{"formula": "InSbTe3", "case": "sheet, +2% uniaxial strain along a shortest lattice vector, other dimensions held", "xc": "PBE", "remark": "doubtful", "ionization potential (IP) [eV]": 5.0}
{"formula": "GeSSe", "case": "freestanding sheet", "xc": "PBEsol", "remark": "doubtful", "ionization potential (IP) [eV]": 5.9}